Task: estimate the r2SCAN result for rhombohedral V2O3.
Answer: energy of formation -2.65 eV/atom
Experiment gives V2O3 (R-3c) a formation enthalpy of -290 kcal/mol (298 K).